First-principles data

| formula | case | method | remark | largest displacement of a host atom [Å] | strain energy of the host lattice [eV] |
|---|---|---|---|---|---|
| transition state of silicon in-diffusion at the (110) surface of rhodium | 1.6 Si nm⁻², linking the most stable surface site with the most stable site at a depth of 2.15–4.3 Å | rev-vdW-DF2 | a whole plane shifted sideways, so it may depend on the slab's size; the saddle leads to a state with a displaced host atom | 1.12 | 4.50 |
| subsurface boron occupying an interstitial position in Al-terminated NiAl(100) | B coverage of 1.5 atoms/nm², most favorable site at most 2.15 Å beneath the surface | rev-vdW-DF2 | a host atom moved far off its site; metastable, as a structure with a displaced host atom lies lower | 1.21 | 1.27 |